According to HSE06 with a spin-orbit shift, a bilayer with PtO₂ on top of GeBi₂Te₄ has a computed lower sheet's gap of 0.532 eV and a computed upper sheet's gap of 3.463 eV. According to HSE06 with a spin-orbit shift, a bilayer with ZrNCl on top of BiClTe has a computed lower sheet's gap of 1.337 eV and a computed upper sheet's gap of 2.881 eV. According to HSE06 with a spin-orbit shift, a bilayer with HfS₂ on top of BiTeI has a computed lower sheet's gap of 0.974 eV and a computed upper sheet's gap of 2.007 eV. At the HSE06 with a spin-orbit shift level, BiI3 on In2Se3-down shows a computed lower sheet's gap of 1.504 eV and a computed upper sheet's gap of 2.035 eV. According to HSE06 with a spin-orbit shift, a bilayer with BiITe on top of ZrSSe has a computed lower sheet's gap of 1.376 eV and a computed upper sheet's gap of 0.974 eV. According to HSE06 with a spin-orbit shift, a bilayer with MoSeS on top of Bi₂Te₃ has a computed lower sheet's gap of 0.439 eV and a computed upper sheet's gap of 1.938 eV. At the HSE06 with a spin-orbit shift level, a bilayer with BiITe on top of SnSe₂ shows a computed lower sheet's gap of 1.452 eV and a computed upper sheet's gap of 0.974 eV. At the HSE06 with a spin-orbit shift level, a bilayer with HfSe₃ on top of BiITe shows a computed lower sheet's gap of 0.974 eV and a computed upper sheet's gap of 1.053 eV. According to HSE06 with a spin-orbit shift, a bilayer with Bi₂Se₃ on top of MoSi₂N₄ has a computed lower sheet's gap of 2.396 eV and a computed upper sheet's gap of 0.792 eV. At the HSE06 with a spin-orbit shift level, BiBrTe on GaSe shows a computed lower sheet's gap of 2.983 eV and a computed upper sheet's gap of 1.226 eV. According to HSE06 with a spin-orbit shift, Mo0.25W0.75Te2 on Bi2Se3 (remark: unreliable, as it has next to no gap) has a computed lower sheet's gap of 0.792 eV and a computed upper sheet's gap of 1.223 eV. At the HSE06 with a spin-orbit shift level, PtTeS on Bi2Te2Se shows a computed lower sheet's gap of 0.506 eV and a computed upper sheet's gap of 1.230 eV. At the HSE06 with a spin-orbit shift level, PtSe2 on BiTeCl (remark: unreliable, as it has next to no gap) shows a computed lower sheet's gap of 1.337 eV and a computed upper sheet's gap of 1.741 eV. At the HSE06 with a spin-orbit shift level, a bilayer with GeBi₂Te₄ on top of In2Se3-tet shows a computed lower sheet's gap of 1.504 eV and a computed upper sheet's gap of 0.532 eV. At the HSE06 with a spin-orbit shift level, BiITe on WSi2N4 shows a computed lower sheet's gap of 2.730 eV and a computed upper sheet's gap of 0.974 eV. At the HSE06 with a spin-orbit shift level, a bilayer with ZrNI on top of Bi₂Te₂Se shows a computed lower sheet's gap of 0.506 eV and a computed upper sheet's gap of 1.168 eV.